DFT-r2SCAN run on La₁₁ScGa₂₀O₄₈(100) slab [F222] finished: E_surf = 1.37 J/m2
DFT-r2SCAN run on ordered W₀.₈Mo₀.₂(121) slab [I4/m] finished: E_surf = 3.42 J/m2
DFT-r2SCAN run on V₄GaAlN₂(10-11) slab [P-6m2] finished: E_surf = 1.92 J/m2
r2SCAN+rVV10 run on MgCdSi₂P₄(101) slab [I-4] finished: E_surf = 1.16 J/m2
r2SCAN+rVV10 run on Bi₄As₃S(20-1) slab [Pm] finished: E_surf = 0.47 J/m2
DFT-r2SCAN run on Hf3Sb [I-4], (110) surface finished: E_surf = 1.51 J/m2
r2SCAN+rVV10 run on Cu₃TaTe₄ (copper tantalum telluride) [I-42m], (312) surface (remark: may be polar) finished: E_surf = 0.29 J/m2
DFT-r2SCAN run on Gd₃RuO₇(001) slab [Cmc2₁] finished: E_surf = 1.25 J/m2
DFT-PBEsol run on ScNb₂Al₄(110) slab [I4/mmm] finished: E_surf = 1.92 J/m2
r2SCAN+rVV10 run on Ba₃Ti₂O₇(001) slab [I4/mmm] finished: E_surf = 0.56 J/m2
r2SCAN+rVV10 run on MnGa₁₅Bi₈P₈(22-1) slab [C2] finished: E_surf = 0.71 J/m2
DFT-r2SCAN run on CuMg₇Sc₁₆O₃₂(210) slab [P-43m] (remark: may be polar) finished: E_surf = 1.70 J/m2